Computed values

The Lu_Hf-F_O complex in monoclinic hafnium oxide in P21/c, No. 14 (charge +1, spin 1/2, on the O site with 3 Hf at a mean 2.08 Å, about C1 symmetry, nucleus: Hf with 7 O at 2.04 to 2.26 Å, 3.51 Å from the atom with the most spin) was studied in HSE, where its net spin on the atom (in its Voronoi cell) equals -0.003 electrons and its net d spin on the atom (in its PAW sphere) equals -0.003 electrons.